Calculated properties

substitutional S at a Si site of the coincidence interface joining Si-terminated NiSi2(111) to N-terminated TiN(111), one solute atom per 0.88 nm², matched at 7:12 surface cells, rotated by 10.9°, TiN strained by -2.8% and -2.8% | RPBE (remark: not checked against measurements; an idealized interface, with no sites tried inside the TiN) | E_seg at the most stable segregation site, relative to a substitutional site in bulk NiSi2 (negative if bound): -1.01 eV
Mn substituting for Ni at the Σ5 (310)[001] symmetric tilt grain boundary in fluorite NiSi2, substituting on the most open Ni site, one solute atom per 0.92 nm² | r2SCAN meta-GGA (remark: not checked against measurements) | segregation energy relative to a substitutional site in bulk NiSi2 (negative = favorable segregation): 0.83 eV